First-principles data

We ran DFT (LDA) on Nb4N4SO3 (P1) and found that its formation energy per atom is -1.75 eV per atom. We ran rev-vdW-DF2 on BS (P$\bar{3}$m1, #164) and found that its formation energy per atom is -0.51 eV per atom. When LaInS$_2$ (R$\bar{3}$m, #166) is calculated with optB88-vdW, the formation energy per atom is -1.66 eV per atom. We ran DFT-PBEsol on Sn2Sb2Te5 (Cm) and found that its formation energy per atom is -0.15 eV per atom. When Na4BrCl3 (Amm2) is calculated with DFT-PBEsol, the formation energy per atom is -1.71 eV per atom. When Ca2Ti2SnSiO10 (C2) is calculated with MACE-MPA-0 (machine-learned potential), the formation energy per atom is -2.89 eV per atom. When ordered SiTe$_{1.5}$S$_{0.5}$ (C2, #5) is calculated with DFT-r2SCAN, the formation energy per atom is -0.23 eV per atom. We ran DFT-r2SCAN on BaSrPdGa (R3m, #160) and found that its formation energy per atom is -0.56 eV per atom.